Calculated properties

compound	system	theory	remark	E_onset(with defect) − E_onset(without defect) for the same atom's O K-edge absorption [eV]	O K-edge XANES centroid shift (same atom, with defect minus without) [eV]
amorphous form of InGaZnO4	O atom (neighbours Ga at 1.91 Å (which has 5 O), In at 2.11 Å (5 O), In at 2.15 Å (6 O); 2.41 Å from the defect) at an O vacancy (charge 0; the missing O was bonded to 1 In and 3 Ga; nearest metals Ga at 1.8 Å, Ga at 2.3 Å, Ga at 2.3 Å, In at 2.4 Å and Ga at 3.6 Å)	LAK with a full core hole on r2SCAN geometries	such values missed their lab check; a learned potential made the glass; it may ionize in a larger cell	-0.28	-0.02